Simulation summary

Within SCAN+rVV10, a neutral P monovacancy (V(P)) in trigonal AsP (P3m1, No. 156) (36-atom cell, As-rich) (remark: doubtful: it includes the strain energy of another functional's geometry) is found to have an E_form of 1.7 eV.
Within HSE12s, HfPd2Au (P4/mmm) is found to have a density of electronic states g(E) within roughly 0.2 eV on either side of the Fermi level of 0.256 states/eV per atom and an average Fermi velocity of 8.186 10⁵ m/s.
The (10-11) surface of Ag5Al2 (R-3m) (12.5 Å film) was studied in r²SCAN, where its computed bandgap energy equals 0.0 eV.
Within r²SCAN, Nb2Mo2CN3 (P2/m) is found to have a computed bandgap energy of 0.0 eV.
Within MACE-MPA-0 (machine-learned potential), a neutral Ag monovacancy (V(Ag)) (next to 4 Ag, 5 Hf and 1 Pd) in tetragonal Hf2PdAg3 (P4mm, No. 99) (24-atom cell, from the pure elements) is found to have an E_form of 1.4 eV.
The (010) surface of Pt2GeBi (Pbcm) (10.9 Å film) was studied in r²SCAN, where its WF equals 4.4 eV.
Within optB86b-vdW, a rhombohedral LaOH(11-20) slab (R-3m, No. 166) (10.0 Å film) is found to have an electron affinity χ of 1.7 eV.
Se-site Be (Be(Se)) (site 1 of 2) in epsilon-GaSe (1 in 16) was studied in r²SCAN+rVV10 (remark: doubtful), where its ΔE_sub equals 4.2 eV.
Within r²SCAN+rVV10, the (001) surface of TiNi4P2 (P42/mnm) (5.3 Å film) is found to have a WF of 4.7 eV.
The (010) surface of Rb2LiAs (Cmcm) (16.4 Å film) was studied in PBEsol, where its ionization potential equals 2.5 eV.
Experiment gives Al4C3 (R-3m) a band gap of 3.0 eV (approximate value). rhombohedral Al4C3 was studied in DD-r²SCANH, where its computed largest energy gap near the Fermi level equals 2.387 eV and its computed electronic gap between occupied and empty levels equals 2.387 eV.
PdW15 (Cmmm) (middle pair) was studied in r²SCAN, where its minimum distance between the two palladium atoms equals 4.483 angstrom.
Within PBEsol, tetragonal CsKCuBrCl6 (I-4m2, No. 119) (remark: doubtful: the cell and its end members may not have kept one structure) is found to have a ΔH_mix relative to Cs2CuBrCl6 (I4/mmm) and K2CuBrCl6 (I4/mmm) of 1.171 meV per atom.
Within SCAN+rVV10, a hexagonal Mg6AuBi2(10-10) slab (P-62m, No. 189) (19.8 Å film) is found to have a WF of 3.9 eV.
a tetragonal MgMnPd6(100) slab (I4mm, No. 107) (3.9 Å film) was studied in PBEsol, where its average nearest-neighbor distance equals 2.633 angstrom, its film thickness t from the outermost nuclear positions equals 2.301 angstrom and its shortest interatomic distance d_min equals 2.574 angstrom.
Within r²SCAN+rVV10, a tetragonal Ta4Mn(110) slab (I4/m, No. 87) (5.1 Å film) is found to have a density of electronic states g(E) within roughly 0.2 eV on either side of the Fermi level of 1.046 states/eV per atom.